Computed values

formula	space group	system	method	result
trigonal Rh2SrO6	P-31m	neutral Sr_i center, 27-atom supercell	PBEsol+SOC	density of states within about 0.4 eV of the Fermi level 0.705 states/eV per atom; net spin moment of the cell 5.913 μB; largest spin moment on one atom 0.568 μB; largest orbital moment on one atom, in size 0.048 μB
monoclinic AuPdCa	C2/m	neutral Au_Ca center, 36-atom supercell	HISS	density of states within about 0.4 eV of the Fermi level 0.267 states/eV per atom
trigonal WNbSi2C4	P3m1	-	HSE06 hybrid DFT	density of states within about 0.4 eV of the Fermi level 0.245 states/eV per atom
cubic Cu7LaO12	Im-3	neutral O_i center, 40-atom supercell	GGA-PBEsol	density of states within about 0.4 eV of the Fermi level 0.455 states/eV per atom